Computed values

With DFT (r2SCAN), we obtain for an extra Na atom in amorphous Ru50Zr50 (relaxed from the largest voids, mean over sites) (remark: a learned potential made the glass) a Bader charge of Na at its equilibrium site of 0.70 e, a Na Bader volume at the local minimum of 7.6 Å3, a magnetic moment of Na at rest of 0 Bohr magnetons and a distance from Na to its nearest neighbor at rest of 2.71 Å.
With DFT (r2SCAN), we obtain for a sodium–gallium defect pair (Na_i–Ga_Si) in low quartz (silica) (charge 0, atom: Na with 6 O at 2.16 to 2.69 Å, part of the defect) a Na Bader charge q (ground state) of 0.87 e.
With DFT (r2SCAN), we obtain for interstitial Na in amorphous Pd80Si20 (relaxed from the largest voids, site-averaged) (remark: a learned potential made the glass) a Bader charge of Na at the transition state of the easiest hop of 0.78 e, a volume of the Bader basin of Na at the easiest hop's saddle of 7.3 Å3, a m_Na at the transition state (TS) of the lowest-barrier hop of 0 Bohr magnetons and a nearest-neighbour distance of Na at the saddle point of the lowest-barrier hop of 2.57 Å.
With DFT (r2SCAN), we obtain for vacancy-assisted sodium migration in OsAl in Pm-3m (substitutional on the Al site, paired with V_Al) a net Bader charge of the Na atom in the transition state of 0.71 e, a μ(Na) at the transition state of 0 Bohr magnetons, a relaxation volume at the saddle point of 8.3 Å3, a minimum Na-Al distance at the transition state of 2.42 Å and a minimum Na-Os distance at the transition state of 2.66 Å.